Calculated properties

Q: What does DD-PBE0 on HSE06 geometries give for B on the N site next to B on the N site in h-boron nitride (at the measured lattice, charge -1, spin 1/2, about Cs symmetry, nucleus: B with 1 N at 1.38 Å and 2 B at 1.56 Å, 1.56 Å from the atom with the most spin)?
A: The isotropic hyperfine parameter a for ¹¹B is -13.9 MHz, the dipolar hyperfine coupling T of ¹¹B (A∥ = a_iso + 2T) is 6.72 MHz, the ¹¹B nuclear quadrupole coupling eQV_zz/h is -3.47 MHz and the spin-up minus spin-down electron count in the atom's Voronoi cell is 0.026 electrons.